Computed values

Formula & Symmetry & System & Theory & Remark & Result \\
\hline
AlN & - & nearest-neighbor Zn$_\text{Al}$–Zr$_\text{Al}$ pair, charge -1, spin 1/2, about Cs symmetry, nucleus: Al with 4 N at 1.86 to 1.91 Å, 3.32 Å from the atom with the most spin, mean of 2 alike & PBEsol on HSE06 geometries & - & aluminum-27 nuclear quadrupole coupling eQV_zz/h -3.17 MHz; integrated spin magnetization in the atom's Voronoi volume 0.014 electrons \\
θ-Al$_{2}$O$_{3}$ & C2/m & nearest-neighbor Ga$_\text{Al}$–V$_\text{O}$ pair, charge -1, spin 1/2, on the Al site with 4 O at a mean 1.77 Å and the O site with 3 Al at a mean 1.79 Å, about C1 symmetry, nucleus: Al with 5 O at 1.89 to 2.05 Å, with the most spin & r2SCAN on HSE06 geometries & the sign means little, as η is near 1 & aluminum-27 nuclear quadrupole coupling eQV_zz/h -4.72 MHz \\